Ru (P6_3/mmc), pair of substitutional copper (replacing ruthenium) and interstitial carbon atoms, 96-site cell, d_pair = 4.48 Å, 1 host neighbor in common, CN(C–Ru) = 6
functional: DFT-r2SCAN
remark: not checked against measurements
pair binding energy (positive when binding is favorable): 0.059 eV

Mo (Im-3m), Ru_Mo–Ru_Mo defect pair, 108 atoms in the defect-free supercell
functional: DFT-r2SCAN
remark: this method missed its lab check on indium's pairs in Cu and Ag
binding energy Eb in the most energetically favorable arrangement identified (positive values indicate attraction): 0.117 eV